Computed values

bare alpha-Al2O3(1-102), recoil ejection of O from the surface, O atom 0.92 Å below the topmost atom, with 4 O-Al bonds to the surface, 13.66 eV recoil along the outward surface normal, 1.22 nm² cell, 0 K, single trajectory by r2SCAN molecular dynamics -> vertical rise Δz of O at 42.47 fs 3.56 Å, vertical rise Δz of O at 54.51 fs 4.08 Å, vertical rise Δz of O at 67 fs 4.52 Å, vertical rise Δz of O at 84.7 fs 5.01 Å, vertical rise Δz of O at 105.7 fs 5.50 Å